tetragonal Ni₂RuPtSi₂ (space group #99) | SCAN | density of states within about 0.2 eV of the Fermi energy 0.670 states/eV per atom
rhombohedral Mo₂V₃ (space group #166), under uniaxial strain of -2.25% in the [0001] direction | WC | density of states within about 0.2 eV of the Fermi energy 0.950 states/eV per atom
rhombohedral Cu₃Mg₂S₄Te (space group #160), under uniaxial strain of -1.5% in the [0001] direction | rVV10 | density of states within about 0.2 eV of the Fermi energy 0.687 states/eV per atom
tetragonal W₅TiSi₄ (space group #123) | DFT (LDA) | density of states within about 0.2 eV of the Fermi energy 0.792 states/eV per atom
orthorhombic SiC (silicon carbide) (space group #38) | rev-vdW-DF2 | density of states within about 0.2 eV of the Fermi energy 0.367 states/eV per atom
monoclinic HfSi₄C₅ (space group #8) | DFT (r2SCAN) | density of states within about 0.2 eV of the Fermi energy 0.245 states/eV per atom
MnFeCoSn (space group Pmmm), on the lattice of MnCoRuSn | optB88-vdW | density of states within about 0.2 eV of the Fermi energy 0.971 states/eV per atom | avg. Fermi velocity v_F 1.465 10⁵ m/s | DOS spin polarization near E_F 54.15 % | highest spin moment of any atom 3.096 μB
Sr2Mg2PdPtSi4 (space group C222), +2.25% biaxial strain in the (100) plane, other dimensions held | rVV10 | density of states within about 0.2 eV of the Fermi energy 0.348 states/eV per atom | elastic strain energy 11.09 meV/atom | average in-plane stress (σ_xx + σ_yy)/2 (tensile > 0) 3.786 GPa